Computed values

Q: What does r2SCAN give for YAc3Be4O10 (No. 1)?
A: The electronic part of the relative permittivity (ε_el) is 3.98, the frequency of the softest optical mode at the Brillouin-zone center is 69 cm⁻¹, the ω_max(Γ) with LO–TO splitting is 918 cm⁻¹ and the mean infrared-active phonon frequency is 149 cm⁻¹.

Task: estimate the PBE0 result for HfTiO4 (No. 109).
Answer: electronic part of the relative permittivity (ε_el) 4.94, frequency of the softest optical mode at the Brillouin-zone center 10 cm⁻¹ and ω_max(Γ) with LO–TO splitting 823 cm⁻¹

Q: What does r2SCAN give for Li2MgTiO4 (No. 7)?
A: The electronic part of the relative permittivity (ε_el) is 3.09, the frequency of the softest optical mode at the Brillouin-zone center is 148 cm⁻¹, the ω_max(Γ) with LO–TO splitting is 864 cm⁻¹ and the mean infrared-active phonon frequency is 448 cm⁻¹.

Task: estimate the r2SCAN result for NaBaMgGaSe4 (No. 82).
Answer: electronic part of the relative permittivity (ε_el) 5.02, frequency of the softest optical mode at the Brillouin-zone center 72 cm⁻¹, ω_max(Γ) with LO–TO splitting 327 cm⁻¹ and mean infrared-active phonon frequency 105 cm⁻¹